Computed values

LDA gives Y$_2$S$_3$ (space group Fddd) (using the Sc$_2$S$_3$ cell parameters) a computed minimum vertical band gap of 0.822 eV. As measured, unstrained Y2S3 (monoclinic, P21/m) has a band gap of 2.58 eV.